[PBEsol ΔSCF on r²SCAN+rVV10 geometries] amorphous HfO₂ bearing 6.7 OH groups per square nanometer, surface O atom (bonded to H and Hf, and to Hf of the adsorbate; donating an H bond to O; level with the adsorbate-free surface's top heavy atom) beside intact adsorbed HfCp(NMe2)3, coverage 0.84 per nm² (remark: its lab check passed, but had no case like this; one small patch, and a learned potential made the glass; at best metastable, as a reacted form is lower; a bond of the surface opens): O 1s core-level binding energy (CLBE, from the surface's pre-adsorption vacuum level, aligned to one measured peak) = 535.53 eV, O 1s core-level shift with respect to the substrate line = 1.01 eV
[HSE06 ΔSCF on r²SCAN+rVV10 geometries] clean α-Al₂O₃(0001), surface O atom (bonded to Al, and to Si of the adsorbate; 1.0 Å above the adsorbate-free surface's top heavy atom) beside reacted SiHCl3 (split into Cl2HSi (on Al and O) and Cl (on Al)), coverage 0.73 per nm² (remark: its lab check passed, but had no case like this; other products may be lower): O 1s core-level binding energy (CLBE, from the surface's pre-adsorption vacuum level, aligned to one measured peak) = 536.74 eV, O 1s core-level shift with respect to the substrate line = 1.50 eV